DFT (PBEsol) run on Ga2ScAlO6 in R3, rhombohedral, R3 order with 100% unlike pairs finished: energy relative to the R3 ordering with 75% unlike pairs = 1.329 meV/atom
PW91 run on ordered InGa0.5Al0.5S3 in R3, rhombohedral, R3 order with 50% unlike pairs (remark: doubtful: it includes the strain energy of another functional's geometry) finished: energy relative to the R3 ordering with 75% unlike pairs = 2.046 meV/atom